{"formula": "gaseous ZnH(OiPr)", "case": "name: hydrido(isopropoxo)zinc", "xc": "B2GP-PLYP-D3(BJ)//ωB97X-D3(BJ)", "remark": "not checked against measurements", "vertical IP [eV]": 9.54, "adiabatic IE [eV]": 9.12}